First-principles data

At the DFT (r2SCAN) level, the (001) surface plane of CuNi(CN)4 (copper tetracyanonickelate) (Cmcm) (remark: on (001), next to Cu and N) shows a DFT-r2SCAN reaction barrier for H2 dissociation starting from the free molecule and clean surface of 1.29 eV, an E_FS(H2 dissociation, adjacent fragments, r²SCAN) of 1.19 eV and an E_TS for H2 dissociation in r2SCAN of 1.29 eV.

According to DFT (r2SCAN), the (001) Rh2InAl surface (P4/mmm) (remark: on (001), nearest to Rh) has a DFT-r2SCAN reaction barrier for H2 dissociation starting from the free molecule and clean surface of 0.86 eV and an E_TS for H2 dissociation in r2SCAN of 0.86 eV.

According to DFT (r2SCAN), the (001) MnPt4 surface (C2/m) (remark: on (001), nearest to Pt) has a DFT-r2SCAN reaction barrier for H2 dissociation starting from the free molecule and clean surface of 0.02 eV.

According to DFT (r2SCAN), the (10-10) surface of NiZn3 (P63/mmc) (remark: on (10−10), nearest to Ni) has a DFT-r2SCAN reaction barrier for H2 dissociation starting from the free molecule and clean surface of 0.62 eV and an E_TS for H2 dissociation in r2SCAN of 0.62 eV.

At the DFT (r2SCAN) level, the (101) surface of MoO2 (I41/a) (remark: on (101), next to Mo and O) shows a DFT-r2SCAN reaction barrier for H2 dissociation starting from the free molecule and clean surface of 0.21 eV, an activation barrier E_a for H2(ads) dissociation calculated with the r2SCAN functional of 0.51 eV, an E_TS for H2 dissociation in r2SCAN of 0.21 eV and an E_FS(H2 dissociation, adjacent fragments, r²SCAN) of -0.29 eV.

At the DFT (r2SCAN) level, the (010) Ba2GeSiN4 surface (Cmc21) (remark: on (010), with the saddle 0.07 eV below the gas) shows a DFT-r2SCAN reaction barrier for H2 dissociation starting from the free molecule and clean surface of 0 eV.

According to DFT (r2SCAN), the (001) RbV4O10 surface (Cmcm) (remark: on (001), next to O and V) has a DFT-r2SCAN reaction barrier for H2 dissociation starting from the free molecule and clean surface of 1.71 eV, an E_FS(H2 dissociation, adjacent fragments, r²SCAN) of 1.08 eV and an E_TS for H2 dissociation in r2SCAN of 1.71 eV.

At the DFT (r2SCAN) level, the (100) Rb2SrSnO4 surface (I-4) (remark: on (100), next to O, Rb and Sr) shows a DFT-r2SCAN reaction barrier for H2 dissociation starting from the free molecule and clean surface of 0.01 eV, an activation barrier E_a for H2(ads) dissociation calculated with the r2SCAN functional of 0.17 eV, an E_TS for H2 dissociation in r2SCAN of 0.01 eV and an E_FS(H2 dissociation, adjacent fragments, r²SCAN) of -0.33 eV.

According to DFT (r2SCAN), the (10-1) Sc5ZrGe3Se3 surface (Cm) (remark: on the first side of (10−1), next to Ge and Zr) has a DFT-r2SCAN reaction barrier for H2 dissociation starting from the free molecule and clean surface of 0.21 eV, an activation barrier E_a for H2(ads) dissociation calculated with the r2SCAN functional of 0.51 eV, an E_TS for H2 dissociation in r2SCAN of 0.21 eV and an E_FS(H2 dissociation, adjacent fragments, r²SCAN) of 0.20 eV.

According to DFT (r2SCAN), the (111) surface of Rh8CdZn7Sb8 (Fm-3m) (remark: on the Zn side of (111), with the saddle 0.33 eV below the gas) has a DFT-r2SCAN reaction barrier for H2 dissociation starting from the free molecule and clean surface of 0 eV.

At the DFT (r2SCAN) level, the (0001) Hf2In2N surface (P-3m1) (remark: on (0001), next to In) shows a DFT-r2SCAN reaction barrier for H2 dissociation starting from the free molecule and clean surface of 0.75 eV, an E_TS for H2 dissociation in r2SCAN of 0.75 eV and an E_FS(H2 dissociation, adjacent fragments, r²SCAN) of 0.04 eV.

At the DFT (r2SCAN) level, the (100) Zn2Mn2GaRhO8 surface (P43212) (remark: on (100), with the saddle 0.24 eV below the gas) shows a DFT-r2SCAN reaction barrier for H2 dissociation starting from the free molecule and clean surface of 0 eV.

At the DFT (r2SCAN) level, the (010) alpha-magnesium orthogermanate surface (remark: on (010), next to Mg and O) shows a DFT-r2SCAN reaction barrier for H2 dissociation starting from the free molecule and clean surface of 0.68 eV, an activation barrier E_a for H2(ads) dissociation calculated with the r2SCAN functional of 0.87 eV, an E_TS for H2 dissociation in r2SCAN of 0.68 eV and an E_FS(H2 dissociation, adjacent fragments, r²SCAN) of 0.61 eV.

According to DFT (r2SCAN), the (0001) Ba6Ta5O18 surface (R-3m) (remark: on (0001), next to Ba, O and Ta) has a DFT-r2SCAN reaction barrier for H2 dissociation starting from the free molecule and clean surface of 2.05 eV, an activation barrier E_a for H2(ads) dissociation calculated with the r2SCAN functional of 2.16 eV and an E_TS for H2 dissociation in r2SCAN of 2.05 eV.

According to DFT (r2SCAN), the (01-12) TiV4MoO9 surface (P-3) (remark: on (01−12), next to Mo and O) has a DFT-r2SCAN reaction barrier for H2 dissociation starting from the free molecule and clean surface of 0.07 eV, an activation barrier E_a for H2(ads) dissociation calculated with the r2SCAN functional of 0.48 eV, an E_TS for H2 dissociation in r2SCAN of 0.07 eV and an E_FS(H2 dissociation, adjacent fragments, r²SCAN) of -0.37 eV.

At the DFT (r2SCAN) level, the (10-11) Pd6Ge2Te surface (P-62m) (remark: on the second side of (10−11), next to Pd) shows a DFT-r2SCAN reaction barrier for H2 dissociation starting from the free molecule and clean surface of 0.07 eV, an activation barrier E_a for H2(ads) dissociation calculated with the r2SCAN functional of 0.36 eV, an E_TS for H2 dissociation in r2SCAN of 0.07 eV and an E_FS(H2 dissociation, adjacent fragments, r²SCAN) of 0.03 eV.

According to the study of a molecule's splitting in DFT (r²SCAN, on a path from the gas that only a learned potential relaxed), the (01-14) La5Au2Bi3Sb2 surface (P-3m1) (remark: on (01−14)) has a DFT-r2SCAN reaction barrier for H2 dissociation starting from the free molecule and clean surface of 0 eV.

At the DFT (r2SCAN) level, the (0001) GaNb3O6 surface (P63/mcm) (remark: on (0001), nearest to Ga) shows a DFT-r2SCAN reaction barrier for H2 dissociation starting from the free molecule and clean surface of 1.32 eV and an E_TS for H2 dissociation in r2SCAN of 1.32 eV.

According to DFT (r2SCAN), the (20-1) Mo3Ga3Si2As surface (C2) (remark: on (20−1), with the saddle 0.51 eV below the gas) has a DFT-r2SCAN reaction barrier for H2 dissociation starting from the free molecule and clean surface of 0 eV.

According to DFT (r2SCAN), the (100) surface plane of La2O3 (lanthanum oxide) (Pbcn) (remark: on (100), next to La and O) has a DFT-r2SCAN reaction barrier for H2 dissociation starting from the free molecule and clean surface of 0.13 eV, an activation barrier E_a for H2(ads) dissociation calculated with the r2SCAN functional of 0.27 eV, an E_TS for H2 dissociation in r2SCAN of 0.13 eV and an E_FS(H2 dissociation, adjacent fragments, r²SCAN) of -0.23 eV.

At the DFT (r2SCAN) level, the (0001) Hf3PbB5 surface (P-6m2) (remark: on (0001), next to Pb) shows a DFT-r2SCAN reaction barrier for H2 dissociation starting from the free molecule and clean surface of 1.88 eV, an E_TS for H2 dissociation in r2SCAN of 1.88 eV and an E_FS(H2 dissociation, adjacent fragments, r²SCAN) of 1.52 eV.

At the DFT (r2SCAN) level, the (111) Li2PdSn surface (F-43m) (remark: on the second side of (111), nearest to Pd) shows a DFT-r2SCAN reaction barrier for H2 dissociation starting from the free molecule and clean surface of 0.12 eV.

According to DFT (r2SCAN), the (10-11) KW3Te3 surface (R-3) (remark: on (10−11), with the saddle 0.11 eV below the gas) has a DFT-r2SCAN reaction barrier for H2 dissociation starting from the free molecule and clean surface of 0 eV.

According to DFT (r2SCAN), the (010) surface of Hf8Cu5Pb2 (Cmmm) (remark: on (010), next to Pb) has a DFT-r2SCAN reaction barrier for H2 dissociation starting from the free molecule and clean surface of 1.69 eV, an E_TS for H2 dissociation in r2SCAN of 1.69 eV and an E_FS(H2 dissociation, adjacent fragments, r²SCAN) of 1.38 eV.